First-principles data

formula, symmetry, system, functional, remark, result, experiment
AgBS3, "P2_1/c, monoclinic", -, DFT (r2SCAN), -, computed min. direct gap 1.85 eV, -
Sc2FeSi2, C2/m, -, DFT (r2SCAN), -, formation energy per atom -0.72 eV atom⁻¹, -
In3Cs2Br9, "P-3m1, trigonal", -, r2SCAN+rVV10, -, density ρ 4.75 g/cm³; energy relative to the most stable decomposition products 31 meV atom⁻¹; atomisation energy per atom 2.92 eV atom⁻¹, -
InScRbSe3, "C2/m, monoclinic", -, r2SCAN+rVV10, -, formation energy per atom -1.43 eV atom⁻¹, -
Lu2Ir3Ge, P63/mmc, -, DFT (r2SCAN), -, volume per atom 17.2 Å³/atom, -
CoSm2BaO5, "Immm, orthorhombic", -, DFT-PBE, -, density ρ 7.29 g/cm³; energy relative to the most stable decomposition products 57 meV atom⁻¹; electronic DOS g(E_F) 0.25 per eV per atom, -
YPO4·H2O, "P3_2, trigonal", -, DD-r2SCANH with spin-orbit coupling, -, DD-r²SCANH E_g(min. direct) − E_g(fundamental) 0.01 eV, -
Ba2NdBiO6, C2/m, -, DFT-PBE, 4f moments left out, net spin moment 0.00 μB per atom, -
In2Ba4O5Cl4, "P4/mmm, tetragonal", -, hybrid DFT (HSE06), -, computed min. direct gap 3.67 eV, -
Ba3ScS4Cl, I4/mcm, -, DFT (r2SCAN), -, net spin moment 0.00 μB per atom, -
Ag2BaC4, "P6/mmm, hexagonal", -, r2SCAN+rVV10, -, volume per atom 19.3 Å³/atom, -
C5H9N3S2, "P1, triclinic", -, r2SCAN+D4, -, formation energy per atom 0.05 eV atom⁻¹, -
barium orthotitanate, "I4/mmm, tetragonal", -, r2SCAN+rVV10, -, density ρ 6.06 g/cm³; energy relative to the most stable decomposition products -10 meV atom⁻¹; atomisation energy per atom 6.31 eV atom⁻¹, Ba2TiO4 (P21/c): density 5.3 g/cm³ (pycnometric)
Cs2AlH6B, "Cmcm, orthorhombic", "gap: HSE06, wavelength: 589, thickness: 500", DFT (r2SCAN), -, computed Kane parameter E_p for the transition across the lowest direct bandgap 3.33 eV, -
cesium silver bismuth chloride, "P4/mmm, tetragonal", -, HSEsol, -, net spin moment 0.00 μB per atom, -
NiErSi2, "Cmcm, orthorhombic", -, DFT (r2SCAN), -, density ρ 7.43 g/cm³; energy relative to the most stable decomposition products -28 meV atom⁻¹; electronic DOS g(E_F) 0.33 per eV per atom, -